Simulation summary

Formula  Symmetry  Case  Theory  Remark  Formation enthalpy [eV per atom]
tetragonal Ir2PdSi2  P4/mbm  -  DFT-LDA  doubtful: it includes the strain energy of another functional's geometry  -0.58
ZrSnO4  I41/a  -  HSE  -  -2.56
hexagonal thallous arsenate  P63  -  DFT-LDA  doubtful: it includes the strain energy of another functional's geometry  -1.09
tetragonal CoPt3Ni4  P4/mmm  -  SevenNet-l3i5 (machine-learned potential)  -  -0.06
orthorhombic HfIrAl2  Cmcm  -  rev-vdW-DF2  doubtful: it includes the strain energy of another functional's geometry  -0.78
monoclinic La2Pt2NiPd7  C2/m  -  GGA-PBEsol  -  -0.57
CuAg3Zn2Zr2Se8  C2  -  PET-OMat-S (machine-learned potential)  -  -0.63
monoclinic LaAlGeO5  C2/c  -  PBEsol+D3  -  -2.79
tetragonal RuAl8  I4/mmm  -  GGA-PBEsol  -  -0.16
tetragonal Pd7SnP2Te2  I4/mmm  -  r2SCAN+SOC  doubtful: it includes the strain energy of another functional's geometry  -0.45
trigonal CdAt2  P-3m1  two-dimensional crystal, 1 layer  PET-MAD-S 1.6 (machine-learned potential)  doubtful: it includes the strain energy of another functional's geometry  -0.70
monoclinic Sr2CaZn9  C2/m  -  r2SCAN+SOC  doubtful: it includes the strain energy of another functional's geometry  -0.20
monoclinic Sc3HfO  Cm  -  HSE  -  -1.20
Ti4Si3Ge  P2/m  -  GGA-PBEsol  -  -0.60
trigonal Hf2Pd3In  P-3m1  -  BEEF-vdW  doubtful: it includes the strain energy of another functional's geometry  -0.61
RhPt  R-3m  -  GGA-PBEsol  -  -0.01
hexagonal Sc4SnBiN2  P-6m2  -  r2SCAN+D3(BJ)  -  -1.42
monoclinic Cd2HgO3  Cc  -  SevenNet-0+D3(BJ) (machine-learned potential)  -  -0.84
Cd4Al3GaAs4S4  R3m  -  HSE  -  -0.71
monoclinic Si5GeC2Sn2  Cm  -  rSCAN  doubtful: it includes the strain energy of another functional's geometry  0.24
Rb2PbSnGeSe4  Cm  -  PET-OMat-S (machine-learned potential)  -  -0.70
monoclinic Ba2Ge6Te7Se  Cm  -  HSE  doubtful: it includes the strain energy of another functional's geometry  -0.49
orthorhombic HfZr5Ga2O2  Amm2  -  SevenNet-l3i5 (machine-learned potential)  -  -1.30
monoclinic Mg4La4N4S3O  Cm  -  vdW-DF2  doubtful: it includes the strain energy of another functional's geometry  -1.61
monoclinic Zr2Pt3Se10  C2/m  -  HSE06+D3(BJ)  doubtful: it includes the strain energy of another functional's geometry  -0.85
Sn2Pb2HgSe5  Cm  -  r²SCAN  -  -0.45
tetragonal BaPbCl4  P4/mmm  -  PET-OMat-S (machine-learned potential)  -  -2.04
tetragonal Ti3Cu  P4/mmm  -  GGA-PBEsol  -  -0.07
monoclinic Ir2Al8Ge  C2/m  -  MACE-MPA-0 (machine-learned potential)  -  -0.48
monoclinic scandium orthoniobate  C2/c  -  MACE-MPA-0 (machine-learned potential)  -  -3.14
orthorhombic Mg5Zr3Ta  Imm2  -  AM05  doubtful: it includes the strain energy of another functional's geometry  0.08
Pd2AgGa  P4/mmm  -  HSE  doubtful: it includes the strain energy of another functional's geometry  -0.59